Computed values

VMnGaC (P3̄m1), Nᵢ× defect, 32-atom cell, from the pure elements
functional: PBEsol
E_f: 1.1 eV

W₂RuPt (I4/mmm), V_Pt× defect, 32-atom cell, from the pure elements
functional: AM05
remark: doubtful: it includes the strain energy of another functional's geometry
E_f: 4.9 eV

Zr₄ZnO₂ (P2₁/m), V_Zr× defect (3-fold site), 28-atom cell, from the pure elements
functional: r2SCAN+SOC
remark: doubtful: it includes the strain energy of another functional's geometry
E_f: 1.1 eV

Yb₄Bi₃ (I4̄3d), Yb_Bi× defect, 28-atom cell, Yb-rich
functional: r2SCAN
E_f: 1.3 eV

Pb2SnS2Se (P1), neutral Sn interstitial, 36-atom cell, from the pure elements
functional: PBEsol
E_f: 2.0 eV

RbMnCl₂Br (I4/mcm), V_Mn× defect, 40-atom cell, from the pure elements
functional: PBEsol
E_f: 1.5 eV

Au3TaSe4 (P-43m), neutral Ta vacancy, 32-atom cell, from the pure elements
functional: HSE06
remark: doubtful: it includes the strain energy of another functional's geometry
E_f: 6.4 eV

NaGaGeO4 (I-4), neutral F interstitial, 35-atom cell, from the pure elements
functional: SevenNet-0 (machine-learned potential)
E_f: -0.6 eV

Y₆Si₂SbTe₃ (P1̄), V_Te× defect (site 2 of 2), 36-atom cell, from the pure elements
functional: BEEF-vdW
remark: doubtful: it includes the strain energy of another functional's geometry
E_f: 3.9 eV

BeAs2 (P21/c), neutral As vacancy (site 1 of 4), 48-atom cell, As-rich
functional: PBEsol
E_f: 2.8 eV

TaMoC₂ (P6̄), V_Mo× defect (3-fold site), 36-atom cell, from the pure elements
functional: SG4
E_f: 4.5 eV

MgPb2Sn2Se5 (Imm2), neutral Se-on-Pb antisite (site 2 of 2), 30-atom cell, from the pure elements
functional: PET-MAD-S 1.6 (machine-learned potential)
E_f: 2.1 eV